Relaxed structures from a DFT study of interstitial O near the interface of amorphous Al2O3 on amorphous In3GaZn2O8

They can include metastable forms and reference structures, such as a clean host or a free molecule. Learned potentials proposed many of the starting structures, and made any amorphous part.

A periodic cell (Al104Ga20In60O317Zn40, charge -1, net moment 1 μB), relaxed in HSE06:
541
Lattice="11 11 0 -11 11 0 0 0 26.1985" pbc="T T T"
O -3.479 9.492 0.238
O 0.327 10.095 0.183
O 0.273 21.01 0.223
O 5.387 7.111 0.307
O 7.508 9.386 0.276
In -2.681 14.578 0.346
O -0.782 15.747 0.28
In -2.703 3.502 0.376
O -5.451 7.199 0.615
In 2.614 3.757 0.7
Zn -7.414 11.341 0.742
Zn -4.131 11.262 0.737
Zn 3.587 11.356 0.725
In 2.703 14.7 0.697
Zn 6.888 11.169 0.789
Ga -5.218 16.241 0.808
O -1.761 5.167 1.048
Ga -5.21 5.32 1.047
O -5.109 14.202 1.048
O -3.368 16.348 1.025
In 3.429 7.438 1.053
O 1.29 7.724 1.084
In -1.634 9.122 1.069
O 6.026 14.2 1.143
In 3.473 18.462 1.086
O 1.298 18.693 1.135
In -1.641 20.008 1.1
O 3.923 5.229 1.397
In 0.095 6.019 1.396
O 3.928 16.222 1.429
Zn 0.083 2.379 1.607
Zn 0.076 13.509 1.56
In 0.113 17.05 1.568
O -1.793 2.23 1.712
O -7.733 9.662 1.738
O 3.255 9.732 1.7
O -1.792 13.355 1.715
Zn -9.669 9.719 1.939
Zn 1.334 9.726 1.919
O -7.707 12.998 1.925
O 3.339 13.032 1.934
O 1.061 3.939 2.273
O 1.116 15.055 2.259
O -1.525 7.515 2.393
O -5.134 11.144 2.425
O 5.876 11.119 2.448
O -1.53 18.325 2.393
O 0.874 11.858 2.547
O 8.85 10.409 2.605
O -2.114 10.532 2.572
O -10.133 11.748 2.583
Zn -2.506 5.732 2.749
In -5.621 13.156 2.727
O -4.448 5.684 2.764
In 5.405 13.131 2.775
Zn -2.853 16.76 2.829
O -7.082 7.27 3.143
O 3.808 7.409 3.073
O -4.772 16.934 3.163
Zn 4.378 5.247 3.423
Zn 4.174 16.184 3.427
Zn -2.086 2.707 3.538
In 4.233 9.464 3.549
Ga 10.32 11.048 3.501
Ga -0.64 11.132 3.475
Ga -8.642 12.514 3.48
Ga 2.36 12.534 3.479
Zn -2.114 13.746 3.547
O 0.587 6.504 3.586
In -6.724 9.446 3.566
O 0.283 9.477 3.623
O 0.228 20.388 3.631
O 0.597 17.511 3.673
O -3.819 12.978 3.932
O -1.525 4.487 4.026
O 7.193 12.962 3.957
O -1.6 15.576 3.96
Ga -0.768 7.752 4.093
In -3.727 10.721 4.129
Ga -0.808 18.708 4.148
O -4.846 8.941 4.181
In 7.264 10.722 4.198
O -6.253 14.447 4.201
O 4.768 14.506 4.183
In 0.708 4.45 4.293
Zn 2.341 7.091 4.292
O -7.514 11.299 4.316
O 3.513 11.346 4.313
In 0.67 15.425 4.317
Zn 2.357 18.096 4.327
O 6.048 9.053 4.392
O -0.964 1.441 4.609
In -4.54 6.921 4.584
O -0.947 12.506 4.611
O 2.769 5.268 4.787
O 2.691 16.258 4.834
O 1.782 2.569 4.879
In 6.418 7.057 4.858
O 1.785 13.588 4.881
O -2.432 7.144 4.984
O -2.446 18.199 5.061
O -8.04 8.692 5.244
O 2.952 8.679 5.277
Zn 1.208 9.493 5.383
Zn 1.199 20.478 5.376
O -2.174 10.178 5.588
O 8.825 10.171 5.636
In -4.672 13.882 5.615
In 6.343 13.895 5.628
O -4.108 5.007 5.681
O -4.128 15.999 5.822
O -0.148 8.111 5.877
O -0.136 19.095 5.921
Zn -6.661 11.505 6.04
O -4.647 11.49 5.975
Zn 4.368 11.515 6.047
O 6.394 11.56 6.043
In -1.998 4.982 6.05
In -2.04 15.982 6.065
In 3.159 3.854 6.165
In 3.151 14.884 6.218
O 0.158 4.885 6.261
O -5.818 6.936 6.255
O 0.088 15.847 6.266
Zn 1.186 1.584 6.525
O 5.182 6.971 6.499
In -1.823 12.041 6.482
In 9.167 12.051 6.497
Zn 1.191 12.594 6.53
O -6.458 13.38 6.633
O 4.54 13.404 6.617
O -2.852 2.966 6.758
In -2.107 8.41 6.815
O -2.862 13.918 6.752
O -9.829 10.646 6.869
O 1.181 10.659 6.877
In -2.067 19.433 6.91
Zn 0.4 6.595 7.058
In -7.093 8.246 7.124
Zn 0.377 17.559 7.078
In 3.853 8.312 7.182
Zn -5.114 5.479 7.308
Zn -5.141 16.421 7.426
O -0.381 2.043 7.484
O -0.374 13.003 7.509
O -1.626 6.422 7.63
O -6.666 10.275 7.601
O 4.334 10.337 7.635
O 2.142 2.835 7.73
O 2.141 13.841 7.748
O -1.629 17.405 7.669
O 1.774 7.784 7.898
O 1.803 18.737 7.872
O -3.81 8.735 7.953
O 7.211 8.771 8.031
In -4.547 10.756 7.986
In 6.46 10.778 8.034
O 4.189 15.724 8.074
O 4.174 4.68 8.154
Ga 0.929 9.492 8.242
Ga 0.955 20.449 8.215
O -2.627 11.546 8.397
O 8.385 11.574 8.425
In -6.994 13.53 8.709
In 4.019 13.547 8.704
O -0.817 9.158 8.809
O -0.795 20.12 8.785
O -4.157 4.834 8.916
O -5.04 12.695 8.935
O 5.971 12.737 8.945
In -3.211 13.754 8.857
In 7.796 13.789 8.852
O -4.156 15.766 9.013
In 0.391 3 9.103
In 0.376 13.991 9.118
Zn -2.341 5.598 9.239
O -6.606 8.005 9.214
O 4.344 8.097 9.296
Zn -2.355 16.575 9.273
O -1.544 3.843 9.71
O -1.545 14.82 9.718
Zn 2.282 7.536 9.846
In -4.434 8.135 9.849
O -9.157 9.623 9.831
In -7.019 10.081 9.848
Zn 2.256 18.503 9.826
In 6.543 8.172 9.914
O 1.827 9.677 9.851
In 3.965 10.148 9.896
O -7.716 12.031 9.96
O 3.27 12.103 10.012
In 4.807 16.229 10.037
In 4.813 5.173 10.114
O -4.91 10.155 10.17
O 6.081 10.211 10.21
In -1.733 11.074 10.188
In 9.269 11.106 10.221
O -0.099 1.298 10.331
Ga -0.862 19.05 10.344
O 1.809 3.762 10.399
O -2.496 7.198 10.402
Ga -0.852 8.063 10.352
O -0.132 12.309 10.364
O 1.8 14.758 10.398
O -2.51 18.194 10.418
O 0.527 6.931 10.647
O 0.509 17.907 10.645
Zn -9.453 11.425 10.659
Zn 1.515 11.441 10.7
O 4.61 14.285 10.711
O -6.398 14.224 10.751
Zn -5.042 12.626 10.932
O -3.028 12.664 10.894
Zn 5.965 12.695 10.947
O 7.975 12.698 10.903
O 3.2 6.316 11.072
O -5.004 6.52 11.128
O 3.192 17.317 11.054
O 5.99 6.517 11.155
O -1.169 9.517 11.534
O -1.171 20.517 11.518
Ga -8.037 13.809 11.589
Ga 2.978 13.792 11.563
In -1.787 2.995 11.882
In 1.408 5.338 11.852
In -1.775 13.952 11.881
In 1.404 16.317 11.855
O -7.283 9.526 12.011
O 3.707 9.559 12.04
Zn -3.16 6.425 12.15
Zn -3.148 17.393 12.156
In -6.532 7.476 12.293
In 4.462 7.506 12.296
O -8.903 12.338 12.309
O 2.098 12.336 12.331
O -0.153 4.002 12.429
O -0.166 14.995 12.449
O -3.061 4.558 12.608
O -3.045 15.534 12.629
O -4.79 8.529 12.739
O 6.212 8.576 12.701
O -5.655 12.2 12.697
O 5.331 12.254 12.698
Zn -5.491 10.316 12.809
Zn 5.508 10.365 12.791
O 2.895 15.12 12.843
O 2.888 4.136 12.859
O -0.977 1.426 13.312
Ga -1.09 8.971 13.317
O -0.971 12.41 13.325
Ga -1.097 19.97 13.304
O -2.319 7.589 13.509
O -2.331 18.591 13.504
Ga 0.842 1.458 13.609
Ga 0.848 12.444 13.632
In -8.546 9.448 13.657
In 2.454 9.455 13.687
O 0.607 19.395 13.739
O 0.613 8.395 13.752
O 0.866 5.693 13.993
O 3.403 7.532 14.018
O 0.866 16.682 14
O 3.389 18.526 14.005
Al -0.048 4.235 14.154
Ga -5.108 13.024 14.214
Ga 5.895 13.055 14.226
O 5.676 14.897 14.25
Al -0.039 15.215 14.175
Al -3.483 4.223 14.288
O -5.341 14.868 14.251
Al -3.504 15.193 14.294
Zn 3.825 4.473 14.406
Zn 3.833 15.451 14.39
O -3.302 13.401 14.464
O 7.703 13.425 14.465
In -3.886 8.503 14.608
In 7.103 8.531 14.584
O -9.648 10.968 14.564
O 1.34 10.956 14.598
O 0.937 2.905 14.744
O -4.661 10.447 14.69
O 6.359 10.487 14.667
O 0.961 13.892 14.75
O -1.587 9.931 14.838
O 9.41 9.947 14.816
Al 0.733 18.096 14.946
O -1.565 4.508 15.018
Al 0.735 7.095 14.956
O -1.542 15.468 15.084
In -1.857 12.077 15.221
In 9.138 12.096 15.215
O -3.734 5.696 15.366
O -3.726 16.674 15.363
O -7.954 9.377 15.723
O 3.053 9.375 15.744
O -0.813 18.263 15.849
O 4.04 5.773 15.933
O -0.81 7.252 15.864
Al -7.381 7.623 15.853
Al 3.624 7.63 15.871
O -5.397 7.667 15.949
O 5.612 7.672 15.931
O -5.762 12.564 15.936
O 5.246 12.582 15.946
O 4.031 16.762 15.907
Al -2.042 5.966 15.954
Al -2.039 16.971 15.951
O 1.91 6.879 16.215
O 1.903 17.875 16.212
O 3.001 3.546 16.304
Al -1.244 8.957 16.318
Al -9.187 10.534 16.27
Al 1.814 10.519 16.307
Al -4.862 11.056 16.306
Al 6.151 11.076 16.293
O 3.013 14.523 16.3
Al -1.254 19.97 16.295
Al -5.252 5.839 16.398
Al 5.76 5.855 16.398
Al 1.212 2.669 16.506
Al 1.237 13.64 16.518
O -2.936 8.463 16.627
O 8.058 8.477 16.598
O -0.624 2.095 16.681
O -0.601 13.058 16.672
Al 2.363 16.189 16.7
Al 2.378 5.219 16.752
O -3.177 11.39 16.784
O 7.829 11.417 16.79
O 2.057 12.142 16.899
O -8.978 12.16 16.883
O 0.266 20.731 16.923
O 0.276 9.7 16.962
Al -6.468 13.87 16.954
Al 4.522 13.852 16.998
O 0.646 15.324 17.01
O 0.655 4.334 17.074
O -5.272 15.179 17.219
O 5.714 15.175 17.241
O 5.485 9.848 17.349
Al -1.213 14.601 17.326
Al -1.246 3.585 17.422
O -5.526 9.837 17.393
O -2.127 5.163 17.528
Al -4.487 8.264 17.486
Al 6.512 8.289 17.471
O -2.106 16.182 17.534
O -2.953 13.889 17.745
O 8.024 13.896 17.84
O -7.179 7.747 17.856
O 3.858 7.76 17.895
O -4.398 6.401 17.965
O -4.383 17.409 17.953
Al -3.753 4.467 18.121
Al -3.724 15.452 18.07
O -8.441 10.268 18.193
O 2.558 10.254 18.209
Al -6.951 9.402 18.324
Al 4.082 9.437 18.331
Al -3.098 12.25 18.32
Al 7.879 12.24 18.354
O -6.825 13.039 18.44
O 2.543 5.345 18.507
O 4.168 13.016 18.49
O 2.524 16.309 18.451
Al 0.843 9.615 18.707
Al -8.489 12.148 18.707
Al 0.804 20.634 18.661
O 1.405 2.591 18.835
Al 2.506 12.132 18.753
O 1.417 13.602 18.794
Al 2.672 17.969 18.946
Al 1.084 4.399 19.095
Al 2.778 6.99 19.066
O -4.554 11.63 19.13
O -0.813 14.514 19.13
Al 1.08 15.386 19.083
O -0.829 3.506 19.202
O 1.35 7.996 19.224
O -4.216 8.545 19.233
O 6.799 8.572 19.213
O 6.431 11.637 19.156
O 1.301 19.02 19.151
O -0.88 20.102 19.25
O -0.84 9.107 19.301
O -1.696 11.91 19.343
O 9.303 11.894 19.354
O 0.017 16.779 19.411
Al -0.145 1.863 19.543
O -0.001 5.768 19.451
O 0.762 11.252 19.533
Al -0.14 12.885 19.509
O -10.244 11.217 19.556
Al -3.815 6.823 19.691
Al -3.82 17.87 19.66
O -3.484 15.673 19.82
O -3.521 4.772 19.875
Al -0.356 7.449 19.919
Al -5.96 12.544 19.937
Al -1.588 16.05 19.896
Al -0.369 18.452 19.888
Al -1.595 5.06 19.977
O -2.106 6.832 20.038
Al 5.022 12.53 20.008
O -2.113 17.813 20.001
O -6.521 9.369 20.114
O 4.507 9.546 20.054
Al -1.553 10.386 20.247
Al 9.432 10.357 20.239
Al -4.667 10.003 20.259
Al 6.296 10.001 20.282
O -7.679 11.886 20.368
O 3.286 11.898 20.468
O 3.39 17.793 20.543
O 3.482 6.77 20.682
O 5.967 6.332 20.842
O 1.769 4.342 20.926
O -5.108 6.417 20.861
O -5.139 13.828 20.934
O 1.782 15.351 20.92
O -3.073 10.222 21.024
O 7.923 10.216 21.032
O 5.869 13.889 20.952
Al -4.78 15.582 21.203
O 0.367 1.898 21.285
Al -6.22 7.79 21.277
O -5.48 11.363 21.343
O 0.397 12.963 21.253
Al 6.099 15.676 21.323
Al 0.905 11.257 21.447
O 5.588 11.422 21.416
O -8.969 9.833 21.542
O 1.935 9.834 21.474
Al 3.693 10.376 21.481
Al -7.255 10.5 21.456
Al -10.108 11.186 21.463
O 0.093 7.439 21.635
O -1.171 15.636 21.571
O 0.119 18.439 21.597
O -1.187 4.646 21.652
Al 2.89 5.477 21.712
Al 4.907 7.513 21.706
O 10.354 10.388 21.722
O -0.656 10.495 21.731
Al 2.905 16.518 21.652
O -4.88 8.809 21.933
O 6.139 8.802 21.928
Al 1.294 3.101 22.084
Al 1.29 14.151 22.123
O 4.335 15.612 22.222
O 4.272 4.535 22.293
Al -4.537 12.655 22.275
Al 6.489 12.755 22.254
Al 1.621 8.21 22.363
Al 1.656 19.156 22.381
Al 0.076 5.785 22.542
O 3.546 8.518 22.54
Al 0.062 16.765 22.493
O -7.423 8.263 22.573
Al -3.498 9.601 22.619
Al 7.521 9.595 22.621
O -2.895 13.283 22.624
O 8.142 13.319 22.703
O -3.825 15.845 22.716
O -3.858 4.873 22.838
O 1.854 6.375 22.828
O 1.837 17.317 22.805
O -8.343 13.33 22.948
Al -2.196 15.104 22.917
Al -2.207 4.127 23.009
O 2.707 13.5 23.033
O 0.635 4.082 23.35
O -7.089 10.894 23.265
O 3.932 10.979 23.274
O -2.078 8.936 23.436
Al -0.62 10.048 23.411
O -10.072 11.37 23.431
O 0.985 11.471 23.398
O 0.54 15.092 23.367
Al -0.602 20.972 23.419
O 5.031 6.772 23.462
O -4.029 11.083 23.521
Al -6.96 14.288 23.497
Al 4.131 14.419 23.516
O -2.087 19.887 23.453
O 7.054 11.095 23.579
O -5.533 13.254 23.639
O 5.562 13.366 23.677
O -1.273 16.896 23.688
O -1.241 5.931 23.75
O 0.676 8.861 23.838
Al 2.607 11.924 23.85
Al -8.434 11.805 23.873
O 0.685 19.777 23.855
Al -4.626 16.768 24.009
O -6.045 6.45 24.115
Al -4.492 5.785 24.242
Al -6.914 7.918 24.208
Al 4.069 8.098 24.164
Al 8.446 12.408 24.222
Al -2.478 12.578 24.228
Al -5.644 10.839 24.302
Al 5.386 10.905 24.288
Al -1.814 7.425 24.387
Al -1.858 18.352 24.384
O -1.209 11.36 24.544
O -1.732 14.323 24.508
O -1.662 3.402 24.614
O 9.765 11.275 24.564
O -3.581 18.064 24.72
O -3.505 7.156 24.817
O -5.679 9.124 24.792
O 5.36 9.19 24.77
Al 0.08 3.795 24.977
Al -0.028 14.935 25.041
O -4.938 15.521 25.181
O 2.76 8.074 25.299
Al 0.494 11.644 25.331
O -7.196 14.192 25.26
O 4.052 14.396 25.3
O 2.758 19.033 25.349
Al 0.459 0.541 25.359
O -8.726 11.49 25.54
O 2.318 11.663 25.525
Al -5.382 13.63 25.516
O -4.394 4.641 25.591
Al 0.946 8.447 25.591
O -3.574 12.85 25.619
O 7.449 12.784 25.645
Al 5.706 13.597 25.596
Al 0.941 19.372 25.615
Al 6.49 8.198 25.732
O 0.41 2.259 25.844
O -0.811 7.822 25.77
Al -4.51 8.249 25.797
O -5.838 11.748 25.815
O 5.184 11.78 25.827
O 0.421 13.35 25.825
O 1.362 15.946 25.807
O -0.84 18.748 25.771
O 1.004 4.896 25.998
